Simulation summary

compound, space group, system, theory, result
alpha-Al2O3, R-3c, "Be on Al's site, charge 0, spin 1/2, about C1 symmetry, nucleus: Al with 6 O at 1.82 to 1.97 Å, 1.87 Å from the atom with the most spin", r2SCAN on HSE06 geometries, ²⁷Al nuclear quadrupole coupling constant (NQCC) -2.09 MHz; spin density integrated over the atom's Voronoi cell -0.007 electrons
wurtzite AlN, P63mc, "Ti substitutional on Al neighboring an O substitutional on N (Ti(Al)–O(N)), charge +1, spin 1/2, about Cs symmetry, nucleus: Al with 3 N at 1.85 to 1.88 Å and 1 O at 1.93 Å, 3.08 Å from the atom with the most spin", hybrid DFT (HSE06), ²⁷Al nuclear quadrupole coupling constant (NQCC) 15.1 MHz; asymmetry parameter of the electric-field-gradient (EFG) tensor 0.24; spin density integrated over the atom's Voronoi cell 0.003 electrons; Nd↑ − Nd↓ in the atom's PAW sphere 0.001 electrons